First-principles data

Calculations on silicon in place of an copper atom in amorphous Cu<sub>50</sub>Zr<sub>50</sub> (arithmetic mean over sites) with r²SCAN (remark: not checked against measurements; a learned potential made the glass; only 1 site gave a value; sites were chosen for an easy hop of the host's atom) yield a dopant–vacancy pair binding energy, adjacent Cu vacancy, positive if attractive of -0.08 eV and an E<sub>m</sub> into a neighbouring V_Cu of 0.14 eV.
With r²SCAN, we obtain for Bi on Cu's site in amorphous Cu50Ta50 (mean over sites) (remark: not checked against measurements; a learned potential made the glass; only 1 site gave a value; sites were chosen for an easy hop of the host's atom) a dopant–vacancy pair binding energy, adjacent Cu vacancy, positive if attractive of 0.16 eV and an E<sub>m</sub> into a neighbouring V_Cu of 0.91 eV.